Computed values

| Compound | Space group | Theory | Result |
|---|---|---|---|
| ZrV5Mo6 | Immm, #71 | r²SCAN | imaginary part of the dielectric constant due to interband transitions at 0.5 eV 104; imaginary part of the dielectric constant due to interband transitions at 0.75 eV 55; imaginary part of the dielectric constant due to interband transitions at 1 eV 33; imaginary part of the dielectric constant due to interband transitions at 1.25 eV 28; imaginary part of the dielectric constant due to interband transitions at 1.5 eV 28; imaginary part of the dielectric constant due to interband transitions at 2 eV 28 |
| BaAu3Zn2 | Cmcm, #63 | r²SCAN | imaginary part of the dielectric constant due to interband transitions at 0.5 eV 68; imaginary part of the dielectric constant due to interband transitions at 0.75 eV 49; imaginary part of the dielectric constant due to interband transitions at 1 eV 48; imaginary part of the dielectric constant due to interband transitions at 1.25 eV 31; imaginary part of the dielectric constant due to interband transitions at 1.5 eV 26; imaginary part of the dielectric constant due to interband transitions at 2 eV 17 |
| CaPt6Al12 | R-3m, #166 | r²SCAN | imaginary part of the dielectric constant due to interband transitions at 0.5 eV 38; imaginary part of the dielectric constant due to interband transitions at 0.75 eV 22; imaginary part of the dielectric constant due to interband transitions at 1 eV 20; imaginary part of the dielectric constant due to interband transitions at 1.25 eV 25; imaginary part of the dielectric constant due to interband transitions at 1.5 eV 28; imaginary part of the dielectric constant due to interband transitions at 2 eV 27 |
| Ca2LaIn3 | Cmmm, #65 | r²SCAN | imaginary part of the dielectric constant due to interband transitions at 3 eV 9.5; imaginary part of the dielectric constant due to interband transitions at 5 eV 4.3 |
| Ca2Rh2Ga3 | C2/m, #12 | r²SCAN | imaginary part of the dielectric constant due to interband transitions at 0.5 eV 65; imaginary part of the dielectric constant due to interband transitions at 0.75 eV 44; imaginary part of the dielectric constant due to interband transitions at 1 eV 31; imaginary part of the dielectric constant due to interband transitions at 1.25 eV 28; imaginary part of the dielectric constant due to interband transitions at 1.5 eV 18; imaginary part of the dielectric constant due to interband transitions at 2 eV 11 |
| La8CoRu2 | C2/m | r²SCAN | imaginary part of the dielectric constant due to interband transitions at 0.5 eV 86; imaginary part of the dielectric constant due to interband transitions at 0.75 eV 56; imaginary part of the dielectric constant due to interband transitions at 1 eV 42; imaginary part of the dielectric constant due to interband transitions at 1.25 eV 31; imaginary part of the dielectric constant due to interband transitions at 1.5 eV 28; imaginary part of the dielectric constant due to interband transitions at 2 eV 20 |
| SrLaFe2O6 | R32, #155 | r2SCAN+U | imaginary part of the dielectric constant due to interband transitions at 3 eV 3.7; imaginary part of the dielectric constant due to interband transitions at 5 eV 1.4 |
| LaAlBi2 | P6/mmm | r2SCAN+rVV10 | imaginary part of the dielectric constant due to interband transitions at 0.5 eV 76; imaginary part of the dielectric constant due to interband transitions at 0.75 eV 49; imaginary part of the dielectric constant due to interband transitions at 1 eV 32; imaginary part of the dielectric constant due to interband transitions at 1.25 eV 25; imaginary part of the dielectric constant due to interband transitions at 1.5 eV 23; imaginary part of the dielectric constant due to interband transitions at 2 eV 18 |